Computed values

According to r2SCAN on r2SCAN+rVV10 geometries, a vacuum-separated ZrO2 (001) slab containing 6 cation layers and constructed from the monoclinic structure (space group P21/c) (1 O per face in a 27 Å² surface unit cell, each replaced with 2 Cl) (remark: not checked against measurements) has an E_surf (mean of both faces, relative to the crystal and free HCl and H2O at 0 K) of 0.6 J/m², an E − E_ref (ref.: bulk monoclinic P21/c with isolated HCl and H2O at 0 K) of 178.4 meV per cation, a surface reaction energy for HCl on the bare film, per O swapped for 2 Cl with H2O eliminated (negative if downhill) of -1.577 eV and an absolute difference in E_vac between the top and bottom surfaces of 0.00 eV.